Calculated properties

Crystal & Space group & Method & Result \\
\hline
Rb2K3InPb8 & R-3m & r2SCAN shifted to the HSE06 gap+SOC & ordinary index n_o at 589 nm (E ⊥ c) 2.29; RI at 589 nm (along c) 3.66 \\
KCuHgS2 & P2/c & r2SCAN+rVV10 & calculated smallest direct gap 2.13 eV; calculated band gap with SOC 1.71 eV \\